{"compound": "beta-lithium phosphate", "method": "GGA-PBEsol", "direction-averaged hole mass m_h (harmonic mean) [m_e]": 3.196}
{"compound": "GaAl2Sb3", "space_group": "P3m1", "system": "-2.4% uniaxial strain along [0001]", "method": "GGA-PBE", "cell volume per atom [Å³ per atom]": 30}
{"compound": "NbTaK6O16", "space_group": "C2, no. 5", "system": "-2% biaxial strain parallel to (001)", "method": "HSE06@PBE", "calculated minimum direct energy gap [eV]": 5.350}
{"compound": "NiAs-type chromium antimonide", "system": "biaxially strained by +3.6% in the (10-10) plane, cell otherwise fixed", "method": "GGA-PBEsol", "⟨d_NN⟩ [angstrom]": 2.743, "minimum first-shell distance around Cr [angstrom]": 2.743, "maximum first-shell Cr–neighbour separation r_max [angstrom]": 2.968}